Simulation summary

ordered In0.8Ga0.2Te0.8Se0.2 (1 0 0) surface (Imm2, No. 44), 6.4 Å thick by HSE → WF 4.55 eV
tribarium silicate (I4/mcm, No. 140), beryllium atom occupying a silicon lattice site, 1-in-4 replacement by DSH → theoretical HOMO-LUMO energy gap ΔEHL 3.643 eV, net μ_spin per cell 2 Bohr magnetons, maximum spin magnetic moment on a single atom 0.476 Bohr magnetons
Ti-In compound TiIn3 (I4/mmm, No. 139) by r²SCAN → unit-cell edge length a 4.185 Å, lattice constant c 9.596 Å, theoretical density 7.751 g cm⁻³, mean nearest-neighbour distance 2.959 Å, minimum interatomic distance 2.959 Å
Al5NAs4 (Cm), neutral F interstitial, 30-atom cell by r²SCAN → theoretical maximum gap around the Fermi energy 1.421 eV, theoretical HOMO-LUMO energy gap ΔEHL 0.000 eV
rhombohedral perovskite CuLaO3, neutral vacant copper site, vs. pure elements, 40 atoms/cell by r²SCAN (remark: doubtful: two programs disagree under PBEsol) → formation enthalpy 3.15 eV
Sr-Ca-Pt-Al compound Sr2CaPt7Al2 (R-3m, No. 166) by PET-OMAD-S (machine-learned potential) → VRH shear modulus G 54.15 GPa, Young's modulus E in the Hill approximation 142.2 GPa, elastic stiffness coefficient c11 202.4 GPa, elastic stiffness coefficient c12 88.41 GPa, elastic stiffness coefficient c13 85.03 GPa, elastic stiffness coefficient c33 218.7 GPa
RbNiBr3 (P63/mmc), (11-20) surface, 7.2 Å film by r²SCAN (remark: not the ground state) → E_surf 0.15 J/m²
V3C (Pmmn) by r²SCAN → unit-cell edge length a 4.184 Å, b-axis lattice constant 7.871 Å, lattice constant c 2.797 Å, theoretical density 5.942 g cm⁻³, mean nearest-neighbour distance 1.992 Å, minimum interatomic distance 1.957 Å